DFT results

At the TASK on r2SCAN+rVV10 geometries level, 2H-MoS₂ (space group P63/mmc) with Nb replacing 4.17% of the Mo atoms (7.7×10²⁰ cm⁻³) (ordered uncharged dopants in a bulk layered crystal, r2SCAN+rVV10-optimized lattice of the undoped material, spin-orbit effects ignored) (remark: not checked against measurements) shows an energy of the conduction valley at K relative to the valley between Γ and K (undoped host) of -0.072 eV and a change on doping in the energy of the conduction valley at K relative to the valley between Γ and K of 0.033 eV.